Computed values

When EuMn2As2 (P-3m1) is calculated with r2SCAN (remark: the magnetic order is undecided), the largest atomic moment is 6.80 μB, the magnetisation is 0.73 T, the size of the spin polarisation at Fermi level is 80 % and the lead of parallel spins over the best other order is -195 meV per magnetic atom.